crystal & symmetry & case & method & result \\
\hline
SeS$_{2}$ & #164 & - & HSE06 & computed band gap 0.98 eV \\
ordered Cs$_{2}$GeBr$_{0.5}$Cl$_{3.5}$ & #8 & - & r²SCAN+rVV10 & formation energy -1.75 eV/atom \\
Ra$_{5}$Ba$_{3}$Te$_{8}$I$_{8}$ & #8 & - & r2SCAN & magnetic moment 0.00 μB/atom \\
Sc$_{4}$CI$_{4}$Cl & #12 & - & r²SCAN+rVV10 & density 4.68 g/cm³; energy above competing phases 51 meV/atom; cohesive energy 4.48 eV/atom; states at Fermi level 0.42 per eV per atom \\
Cs3Sn2I2Br5 & I4/mmm & - & r²SCAN+rVV10 & magnetic moment 0.00 μB/atom \\
beryllium chromium oxide BeCrO$_{4}$ & #82 & - & r2SCAN & electron effective mass 5.65 m_e \\
half-Heusler ZrRuSb & - & - & r2SCAN & plasma energy in r2SCAN 4.10 eV; resistivity at 300 K of a square wire 8 nm wide in r2SCAN 74.6 μΩ cm; phonon-limited resistivity at 77 K by Ziman's formula in r2SCAN 10.64 μΩ cm; rise of the phonon-limited resistivity with temperature at 300 K in r2SCAN 0.36 % per K; Drude lifetime of the electrons at 300 K in r2SCAN 4.6 fs; ratio of the highest to the lowest resistivity by direction in r2SCAN 1 \\
lithium strontium calcium oxide Li$_{6}$SrCa$_{2}$O$_{6}$ & #148 & - & r2SCAN & magnetic moment 0.00 μB/atom \\
columbite-type MgNb$_{2}$O$_{6}$ & - & gap: HSE06, wavelength: 589, thickness: 500 & an independent-particle absorption spectrum (r²SCAN+rVV10, shifted to HSE06's gap) & computed height of the onset of absorption above the band gap 0.09 eV; refractive index at 589 nm 2.21; birefringence at 589 nm 0.112 \\
YZnSbTe & #156 & - & r²SCAN+rVV10 & volume 30.4 Å³/atom \\
ScTeCl & #59 & - & r²SCAN, averaged at 300 K & mean hole mass 0.36 mₑ \\
lead scandium zirconium oxide PbSc$_{2}$Zr$_{2}$O$_{6}$ & #139 & - & r2SCAN & formation energy -3.22 eV/atom \\
PbSbTe & #129 & non-spin-polarized & r²SCAN+rVV10 & volume 32.0 Å³/atom \\
Sr-Tl compound SrTl$_{2}$ & #194 & - & r²SCAN, from the optical spectrum & plasma energy of the free electrons 2.65 eV \\
potassium sodium lead oxide K$_{3}$Na$_{5}$PbO$_{6}$ & #62 & - & r2SCAN & density 3.51 g/cm³; energy above competing phases 57 meV/atom; cohesive energy 3.19 eV/atom \\
thortveitite-type Sc$_{2}$Ge$_{2}$O$_{7}$ & #12 & - & a calculation of effective masses (r²SCAN on HSE06's structure, without spin-orbit coupling) & hole mass in the lightest direction 4.48 mₑ; hole mass in the heaviest direction 10.88 mₑ; holes' distance to the next band at their edge 0.28 eV; electrons' least distance to the next band, among the states near their edge 0.27 eV; holes' least distance to the next band, among the states near their edge 0.08 eV \\